Computed values

Crystal; Functional; Remark; Thermochemical threshold at 0 K [eV]
gas-phase ion-pair formation e⁻ + NbF5(SMe2) → NbF5⁻ + Me2S⁺ + e⁻; r²SCAN-D4//ωB97X-D3(BJ); not checked against measurements; 7.75
the gas-phase dissociative ionization e⁻ + Mo(CO)5(NMe3) → Mo(CO)4(NMe3)⁺ (rearranged) + CO + 2 e⁻; B2GP-PLYP-D3(BJ)//ωB97X-D3(BJ); not checked against measurements; 8.90
gas-phase ion-pair formation e⁻ + Ti(CH2Ph)Cl3 → Ti(CH2Ph)Cl2⁺ (rearranged) + Cl⁻ + e⁻; PBE0-D3(BJ)//ωB97X-D3(BJ); not checked against measurements; 7.09
gas-phase dissociative electron attachment e⁻ + MnCp(CO)2(OH2) → Mn(CO)2(OH2) + Cp⁻; PBE0-D3(BJ)//ωB97X-D3(BJ); "not checked against measurements; the double hybrid and the other functionals disagree"; 1.81